[PBEsol] zinc-blende SiC (remark: doubtful: it includes the strain energy of another functional's geometry): relative energy E_rel (reference: P3m1 structure) = 0.23 meV per atom